DFT results

Os at the Ge position (Os(Ge)) in argutite (germanium oxide) (charge +1, spin 3/2, about D2h symmetry) was studied in PBEsol on HSE06 geometries (remark: the ground state is unsure; not a gapped ground state in this method), where its net unpaired spin on all germanium atoms combined equals 0.08 electrons, its net unpaired spin on all oxygen atoms combined equals 1.09 electrons and its net unpaired spin on all osmium atoms combined equals 1.83 electrons.
an Ta adatom on a free-standing 1H-MoS2 monolayer with a single top-side S vacancy, biaxially stretched by 4% (where it lands from above, in a periodic sheet of 80 atoms) was studied in r2SCAN+rVV10, where its HOMO level, with the atom-side vacuum level as zero equals -5.60 eV and its LUMO energy referenced to vacuum at the atom-bearing face equals -5.00 eV.
Within PBEsol on r2SCAN geometries, Cu diffusing by the vacancy mechanism in palladium silicide in P-62m, #189 (on Pd's site, paired with a vacancy of Pd) (remark: not checked against measurements; activation energies built on it missed their lab check) is found to have a migration energy along [001] of 1.01 eV, an upper bound on the migration barrier for three-dimensional diffusion of 1.20 eV and a highest saddle-point energy for solute jumps, relative to the most stable solute–vacancy pair of 0.91 eV.
Within harmonic transition-state theory on RPBE//rev-vdW-DF2, the reaction Rh(C2H4)2(Cp)* → Rh(cyclo[CCHCHCHCH])(C2H4)2* + H* on Si-terminated MnP-type RhSi(011) (axes b < a < c) (remark: an adsorbate's ring lies on the surface, and has nearly left its metal) is found to have a base-10 logarithm of the per-site reverse rate constant in s⁻¹ at 300 °C and unit coverages of 5.5.